{"compound": "amorphous gallium zinc oxide with an atomic Ga:Zn ratio of 2:1", "system": "Ga atom (bonded to 4 O; 2.86 Å from the defect) at interstitial H (charge -1; as a hydroxyl; nearest metals Ga at 2.3 Å, Zn at 2.5 Å, Ga at 2.7 Å, Zn at 2.8 Å and Ga at 2.9 Å)", "method": "LAK on r2SCAN geometries", "remark": "such values missed their lab check; a learned potential made the glass; metals trap two of the electrons", "⁷¹Ga quadrupole coupling constant (C_Q) [MHz]": 14.4}